Computed values

We ran HSE06 hybrid DFT on Cr on Zr's site in monoclinic ZrO2 (P21/c) (in its lowest form at each charge) (remark: the supercell may bias an open shell's anisotropy; not checked against measurements) and found that its (0/-1) charge transition level above the VBM at -1.5% hydrostatic volume change is 1.574 eV, its (0/-1) charge transition level above the VBM at +1.5% hydrostatic volume change is 1.529 eV, its Fermi level above E$_{V}$ at which the stable charge state changes between 0 and -1, with -2% biaxial strain in the (001) plane is 1.849 eV, its Fermi level above E$_{V}$ at which the stable charge state changes between 0 and -1, with +2% biaxial strain in the (001) plane is 1.381 eV, its Fermi level above E$_{V}$ at which the stable charge state changes between 0 and -1, at -1% strain under uniaxial stress along [100] is 1.595 eV and its Fermi level above E$_{V}$ at which the stable charge state changes between 0 and -1, at +1% strain under uniaxial stress along [100] is 1.492 eV.
When an O atom (bonded to 2 In and 2 Zn; 3.88 Å from the defect) at an O vacancy holding one H (charge +1; as H on metal; the missing O was bonded to 1 In and 2 Zn; nearest metals Zn at 1.9 Å, In at 2.1 Å, Zn at 2.4 Å, Zn at 3.0 Å and Zn at 3.0 Å) in amorphous InGaZnO_x (In/Ga/Zn molar ratio 1/3/6) is calculated with LAK on r²SCAN geometries (remark: such values missed their lab check; a learned potential made the glass; the sign means little, as η is near 1), the ¹⁷O C_Q is 2.05 MHz.
We ran ωB97M-V//ωB97X-D3(BJ) on gaseous AlF2 (name: aluminium difluoride) and found that its E(cation//cation) − E(cation//neutral) is -0.90 eV and its E(anion//anion) − E(anion//neutral) is -0.26 eV.
We ran ωB97X-D3(BJ) on gaseous AlH(NHMe)⁺ (singlet, cation of: hydrido(methylamido)aluminium) and found that its Al Hirshfeld charge is 1.00 e, its q$_{Hirshfeld}$(terminal H on central Al) is -0.04 e and its Hirshfeld charge on the methylamido ligand is 0.03 e.
We ran RPBE + defect scattering theory on a Zr-on-Al antisite ($\mathrm{Zr_{Al}}$) in zirconium trialuminide (Pm$\bar{3}$m) (remark: not checked against measurements) and found that its specific residual resistivity (dilute limit) is 18.3 μΩ cm per at.%.
We ran r²SCAN on HSE06 geometries on a H interstitial ($\mathrm{H_{i}}$) in theta-alumina (charge 0, spin 1/2, about Cs symmetry, nucleus: Al with 4 O at 1.76 to 1.82 Å and 1 H at 1.98 Å, 1.98 Å from the atom with the most spin, mean of 2 alike) (remark: this charge is never the stable one) and found that its ²⁷Al C$_{Q}$ is 4.28 MHz and its integrated spin magnetization in the atom's Voronoi volume is 0.024 electrons.
When an N vacancy near the interface of pseudomorphic Al0.25Ga0.75N on GaN(0001) (1.6 Å into the GaN from interface 1, the Ga face, (0001), of GaN against Al0.25Ga0.75N, at a site bonded to 4 Ga) is calculated with TASK (remark: one site in one model; the same calculation in HSE06 missed its lab check), the U_eff (q = +2) is -0.17 eV, the U_eff (q = +1) is 2.79 eV and the U_eff (q = 0) is 0.04 eV.
When the (0001) intrinsic stacking fault with ...ABABCBCB... stacking in zinc oxide (P6$_{3}$mc) (2% biaxial compressive strain in the plane) is calculated with PBEsol on r²SCAN geometries (remark: not checked against measurements), the fault energy per unit area is 18.5 mJ/m².
We ran LAK on r²SCAN geometries on an O atom (bonded to 1 In and 3 Zn; 3.51 Å from the defect) at interstitial H (charge +1; as a hydroxyl; nearest metals Zn at 2.5 Å, Zn at 2.5 Å, Zn at 2.5 Å, Zn at 2.6 Å and Zn at 2.7 Å) in amorphous oxide of In and Zn in the atomic ratio 1:3 (remark: such values missed their lab check; a learned potential made the glass; the sign means little, as η is near 1) and found that its ¹⁷O C_Q is 1.55 MHz.
When the C-H pair ($\mathrm{C_{Si}}$–$\mathrm{H_{i}}$) in alpha-quartz silica (q = 0, S = 1/2, approximately C1 symmetry) is calculated with HSE06 hybrid DFT (remark: this charge is never the stable one), the summed spin population Σρ(C) is 0.67 electrons, the summed spin population Σρ(H) is 0.01 electrons, the summed spin population Σρ(O) is 0.30 electrons and the summed spin population Σρ(Si) is 0.02 electrons.
We ran rev-vdW-DF2 on the reaction Cu(acac)2* → Cu(CH3C(O)CHC(CH2)O)(acac)* + H* on Al-terminated θ-CuAl2(001) precovered with 5.5 C2H5 per nm² (1.83 nm² cell, acac: acetylacetonate) (remark: the surface itself rearranges; the layer rearranges into a higher form than its reference, and a lower one may exist) and found that its d(C–H) at the transition state for the bond being cleaved is 1.68 Å, its TS imaginary mode frequency with a frozen slab (absolute value) is 980 cm^-1, its net atomic Bader charges summed over the adsorbate in the transition state is -2.96 e and its ZPVE correction to the forward barrier height is -0.17 eV.
We ran r²SCAN+rVV10//rev-vdW-DF2 on the surface reaction CCC_ads → C2_ads + C$_{ads}$ at the Al-terminated (100) surface of RuAl (remark: not checked against measurements) and found that its reaction energy relative to isolated adsorbed species, without coadsorbate interactions is 0.00 eV.
When an O atom (bonded to 1 In, 1 Ga and 1 Zn; 3.81 Å from the defect) at an O vacancy holding one H (charge +1; as H on metal; the missing O was bonded to 1 In and 2 Ga; nearest metals Ga at 1.8 Å, In at 1.9 Å, Ga at 2.2 Å, Ga at 3.6 Å and Ga at 3.7 Å) in amorphous InGaZnO_x (In/Ga/Zn molar ratio 1/2/1) is calculated with HSE06 on r²SCAN geometries (remark: such values missed their lab check; a learned potential made the glass; includes a lasting rearrangement of the glass), the ¹⁷O C_Q is 5.86 MHz.
We ran HSE06-D3(BJ)//r²SCAN+rVV10 on the reaction AsH2C(CH3)3(g) → AsHC(CH3)3* + H* (dissociative adsorption) at neighbouring atoms of two dimers in one row (bare Si and bare Si) on clean Si(001)-2×1 (2.36 nm² cell) (remark: not checked against measurements) and found that its adsorption energy before reaction, E(adsorbed) − E(separated) is -1.75 eV.
We ran RPBE//rev-vdW-DF2 on the decomposition of SiHF$_{2}$* into SiF$_{2}$* and H* over Si/Ti-terminated TiSi$_{2}$(131) in the C54 phase (lattice constants ordered a < b < c) and found that its forward activation barrier from the adsorbed reactant is 0.61 eV.
When HfCl4 adsorbed on a full inhibitor layer of acetic acid (bound by AcOH + OH* → C2H3O2* + H2O; 5.7 per nm²) on wurtzite CoO(0001) with 5.7 bridging OH per nm² (a model of native cobalt oxide) (slab cell with a surface area of 1.40 nm²) is calculated with r²SCAN+rVV10 (remark: not checked against measurements; includes a rearrangement of the surface), the energy of molecular adsorption, with negative values meaning bound is -0.53 eV.
When the reaction [C5H7O2]* + MoCp2H2 → H* + [C5H7O2]MoH(C5H5)2* (MoCp2H2 = bis(cyclopentadienyl)dihydridomolybdenum) at a full inhibitor layer of acetylacetone (enol) (bound by Hacac → C5H7O2* + ½ H2; 3.4 per nm²), less one molecule per cell, on pristine (100) surface of TiN (slab cell with a surface area of 1.78 nm²) is calculated with optB88-vdW//r²SCAN+rVV10 (remark: not checked against measurements; a spectator ligand has slipped on or left its metal), the ΔE$_{rxn}$ (separated reactants → adsorbed products) is 2.23 eV.
When S on F's site in rutile MgF2 (P42/mnm) is calculated with HSE06 hybrid DFT (remark: a charge may not be stable; the host's gap may be too narrow; not checked against measurements), the (2+/3+) triple donor level above the valence band is 2.67 eV, the (2+/3+) triple donor level below the conduction band is 6.79 eV, the (1+/2+) double donor level above the valence band is 2.78 eV and the (1+/2+) double donor level below the conduction band is 6.68 eV.
When one Mg atom filling a single Ti vacancy 4.0 Å beneath the Al-terminated (110) facet of Al$_{3}$Ti is calculated with r²SCAN+rVV10 on rescaled rev-vdW-DF2 geometries (remark: the same calculation in rev-vdW-DF2 missed its lab check on pure metals), the ΔE$_{sub}$ (Mg from Mg(s), Ti to Ti(s)) is 1.66 eV.
When an O atom (neighbours Zn at 1.97 Å (which has 5 O), In at 2.10 Å (6 O), Ga at 2.14 Å (5 O), In at 2.23 Å (6 O)) in amorphous InGaZnO_x (In/Ga/Zn molar ratio 4/2/3) (melt-quench model no. 2, without defects, 1 eV smearing, energy calibration from the experimental ZnO peak position) is calculated with LAK with a full core hole on r²SCAN geometries (remark: such values missed their lab check; a learned potential made the glass), the O K-edge absorption threshold (taken at a cross-section of 0.25 Mb) is 531.77 eV, the O K-edge absorption centroid position in the 528–548 eV window is 538.36 eV, the O K-edge XAS peak position (1st of 2 peaks) is 534.8 eV and the energy position of oxygen K-edge XANES peak 2 of 2 is 538.8 eV.
We ran RPBE//rev-vdW-DF2 on WF adsorbed on Si-terminated tetragonal WSi2(112) (remark: the same calculation in rev-vdW-DF2 missed its lab check) and found that its formation energy relative to W(s), HF(g) and H$_{2}$(g) is -0.83 eV.
We ran transition-state theory on optB88-vdW//r²SCAN+rVV10 (no better than guessing on published processes) on the initial uptake of tetrakis(dimethylamido)hafnium after the inhibitor butylphosphonic acid (100 Pa; a layer with a one-molecule gap in each cell wherever it stays) on bare TiN(100) vs. amorphous HfO$_{2}$ (6.7 OH nm⁻²) (precursor partial pressure 10 Pa) (remark: r2SCAN+rVV10 missed its lab check on sticking probabilities; first steps on ideal surfaces, not a film's selectivity; one patch of a glass that a learned potential made; this approach missed its lab check on selectivity; uptake on HfO2 may be too high; uptake on TiN(100) is rough) and found that its log₁₀ of the uptake-rate ratio of TiN(100) to HfO$_{2}$ at 150 °C is -22.2 and its log₁₀ of the uptake-rate ratio of TiN(100) to HfO$_{2}$ at 250 °C is -19.9.
When dissociative electron attachment to gas-phase NbCl$_{5}$(OH$_{2}$) producing NbCl$_{5}$⁻ and H$_{2}$O is calculated with B2GP-PLYP-D3(BJ)//ωB97X-D3(BJ) (remark: not checked against measurements), the thermochemical onset at 0 K is -2.44 eV.
We ran HSE06 hybrid DFT on Hf-site Mn ($\mathrm{Mn_{Hf}}$) in m-hafnium oxide (most stable configuration of each charge state) (remark: not checked against measurements) and found that its relaxation volume for q = -2, E$_{F}$ at the VBM is 4.3 Å3 and its charge-state -2 relaxation volume, Fermi level pinned to the conduction band edge is 4.1 Å3.